bare β-Ga2O3 (010) surface, surface Ga atom (bonded to 5 O; 1.7 Å below the adsorbate-free surface's top heavy atom) beside reacted HCl (split into Cl (on Ga) and H (on O)), coverage 0.73 per nm²
functional: PBEsol ΔSCF on r2SCAN+rVV10 geometries
remark: its lab check passed, but had no case like this; the surface is metastable, as it has a lower form; its calibration, in a metal, may not carry over; other products may be lower
Ga 2p3/2 core-level binding energy (CLBE, from the surface's pre-adsorption vacuum level, aligned to one measured peak): 1122.99 eV

bare GaAs(110), surface Ga atom (bonded to 3 As, and to Cl of the adsorbate; 0.6 Å below the adsorbate-free surface's top heavy atom) beside intact adsorbed Cl2, coverage 0.74 per nm²
functional: HSE06 ΔSCF on r2SCAN+rVV10 geometries
remark: its lab check passed, but had no case like this; its calibration, in a metal, may not carry over; at best metastable, as a reacted form is lower
Ga 2p3/2 core-level binding energy (CLBE, from the surface's pre-adsorption vacuum level, aligned to one measured peak): 1122.14 eV

α-cristobalite SiO2(101) slab carrying 4.9 OCH3 per nm² of surface, Ga atom (in C2H6Ga; bonded to 2 C, and to O of the surface) of reacted GaMe3 (split into C2H6Ga (on O) and C2H6 (with CH3 from the slab, with no bond to the surface)), coverage 0.61 per nm²
functional: PBEsol ΔSCF on r2SCAN+rVV10 geometries
remark: its lab check passed, but had no case like this; its calibration, in a metal, may not carry over; other products may be lower
Ga 2p3/2 core-level binding energy (CLBE, from the surface's pre-adsorption vacuum level, aligned to one measured peak): 1121.77 eV

bare GaN(10-10) surface, surface Ga atom (bonded to 3 N, and to N of the adsorbate; 0.1 Å below the adsorbate-free surface's top heavy atom) beside intact adsorbed HNMe2, coverage 1.01 per nm²
functional: PBEsol ΔSCF on r2SCAN+rVV10 geometries
remark: its lab check passed, but had no case like this; its calibration, in a metal, may not carry over
Ga 2p3/2 core-level binding energy (CLBE, from the surface's pre-adsorption vacuum level, aligned to one measured peak): 1121.70 eV

hydroxylated anatase TiO2 (001) facet with 4.7 singly coordinated OH groups per nm², Ga atom (bonded to 3 C, and to O of the surface) of intact adsorbed GaMe3, coverage 0.78 per nm²
functional: r2SCAN ΔSCF on r2SCAN+rVV10 geometries
remark: its lab check passed, but had no case like this; the real surface's full reconstruction is left out; its calibration, in a metal, may not carry over
Ga 2p3/2 core-level binding energy (CLBE, from the surface's pre-adsorption vacuum level, aligned to one measured peak): 1121.52 eV

hydroxylated rutile SnO2(110), 4.7 OH_t and 4.7 OH_b per nm², Ga atom (in C2H5Ga; bonded to C, and to 4 O of the surface) of the adsorbed product of the step O-H* + O-GaEt2* → (O)2GaEt* + C2H6 (earlier: GaEt3 binds at O-H and loses Et as C2H6), coverage 0.78 per nm²
functional: r2SCAN ΔSCF on r2SCAN+rVV10 geometries
remark: its lab check passed, but had no case like this; its calibration, in a metal, may not carry over; the product may have lower forms
Ga 2p3/2 core-level binding energy (CLBE, from the surface's pre-adsorption vacuum level, aligned to one measured peak): 1123.02 eV

amorphous InGaZnO4 with 6.9 OH per nm², surface Ga atom (bonded to 3 O, and to N of the adsorbate; 1.4 Å below the adsorbate-free surface's top heavy atom) beside the adsorbed product of the step O-H* + O-Hf(NEtMe)3* → (O)2Hf(NEtMe)2* + HNEtMe (earlier: Hf(NEtMe)4 binds at O-H and loses NEtMe as HNEtMe), coverage 0.86 per nm²
functional: r2SCAN ΔSCF on r2SCAN+rVV10 geometries
remark: its lab check passed, but had no case like this; one small patch, and a learned potential made the glass; the surface is metastable, as it has a lower form; its calibration, in a metal, may not carry over; the product may have lower forms
Ga 2p3/2 core-level binding energy (CLBE, from the surface's pre-adsorption vacuum level, aligned to one measured peak): 1122.69 eV

bare β-Si3N4 (10-10) surface, Ga atom (in CH3Ga; bonded to C, and to 2 N of the surface) of reacted GaMe3 (split into CH3Ga (on N) and 2 × CH3 (on Si)), coverage 0.76 per nm²
functional: r2SCAN ΔSCF on r2SCAN+rVV10 geometries
remark: its lab check passed, but had no case like this; its calibration, in a metal, may not carry over; other products may be lower
Ga 2p3/2 core-level binding energy (CLBE, from the surface's pre-adsorption vacuum level, aligned to one measured peak): 1123.84 eV